Calculated properties

tetragonal ordered Mg0.2Zn0.8O [No. 119], -2.25% axial strain along [001] at fixed cross-section
functional: PBEsol
strain energy Es: 3.897 meV/atom
applied uniaxial stress (σ > 0 for tension): -3.654 GPa

cubic perovskite CsCdF3 [Pm-3m], +1.2% uniaxial strain along [001]
functional: r2SCAN
strain energy Es: 0.619 meV/atom
applied uniaxial stress (σ > 0 for tension): 1.122 GPa

L21 Zn2AgAu, +2.4% biaxial strain parallel to (001)
functional: SevenNet-l3i5 (machine-learned potential)
strain energy Es: -0.776 meV/atom
⟨σ∥⟩ (tension positive): -0.254 GPa

B3PAs2 [Imm2], +2.4% biaxial strain in the (100) plane, other dimensions held
functional: PBEsol
strain energy Es: 17.45 meV/atom
⟨σ∥⟩ (tension positive): 8.660 GPa

orthorhombic AlGaNP [No. 25], -1% biaxial strain parallel to (001)
functional: r2SCAN+D3(BJ)
strain energy Es: 1.883 meV/atom
⟨σ∥⟩ (tension positive): -2.014 GPa

diamond (C), +2.4% biaxial strain parallel to (001)
functional: LCBOP (force field)
strain energy Es: 21.98 meV/atom
⟨σ∥⟩ (tension positive): 24.40 GPa

rhombohedral ordered Hf0.4Zr0.6N [No. 166], +1% axial strain along [010] at fixed cross-section
functional: PET-OMAD-S (machine-learned potential)
strain energy Es: 1.544 meV/atom
applied uniaxial stress (σ > 0 for tension): 4.190 GPa

monoclinic Ti2SrBaO6 [No. 8], +3% biaxial strain parallel to (001)
functional: rigid-ion Morse (force field)
remark: doubtful
strain energy Es: 14.77 meV/atom
⟨σ∥⟩ (tension positive): 6.055 GPa

ZrTiSe4 [I-4m2], +3% uniaxial strain along [100], other dimensions held
functional: GFN1-xTB (tight binding)
remark: doubtful: the cell isn't fully relaxed
strain energy Es: 42.63 meV/atom
applied uniaxial stress (σ > 0 for tension): 3.399 GPa

BaCaTi2O6 [Imm2], -3% uniaxial strain along [100], other dimensions held
functional: rigid-ion Morse (force field)
remark: doubtful
strain energy Es: 11.54 meV/atom
applied uniaxial stress (σ > 0 for tension): -10.51 GPa

cubic Ta2Mn2O7 [No. 227], +0.8% biaxial strain parallel to (001)
functional: SevenNet-l3i5 (machine-learned potential)
remark: not the ground state
strain energy Es: 1.497 meV/atom
⟨σ∥⟩ (tension positive): 2.345 GPa

monoclinic AlScCu2O4 [No. 12], +1% axial strain along [010] at fixed cross-section
functional: PET-OMat-S+D3(BJ) (machine-learned potential)
strain energy Es: 0.803 meV/atom
applied uniaxial stress (σ > 0 for tension): 2.236 GPa

γ′-Fe4C [No. 221], +3% (001) biaxial strain, out-of-plane dimension fixed
functional: PET-OMat-S (machine-learned potential)
strain energy Es: 23.38 meV/atom
⟨σ∥⟩ (tension positive): 10.40 GPa

AlZr2NbO8 [I-4], -3% uniaxial strain along [001]
functional: r2SCAN
strain energy Es: 9.847 meV/atom
applied uniaxial stress (σ > 0 for tension): -9.818 GPa

monoclinic W2Hf2N5 [No. 12], +4.5% (001) biaxial strain, out-of-plane dimension fixed
functional: PET-OMat-S (machine-learned potential)
strain energy Es: 74.64 meV/atom
⟨σ∥⟩ (tension positive): 20.09 GPa

orthorhombic In5P2As2Sb [No. 44], +1.5% biaxial strain parallel to (001)
functional: GFN1-xTB (tight binding)
strain energy Es: 1.940 meV/atom
⟨σ∥⟩ (tension positive): 0.728 GPa